Au2Nb3 (I4/mmm), (001) surface, top layer Au, then Nb by r2SCAN meta-GGA → work function Φ 4.7 eV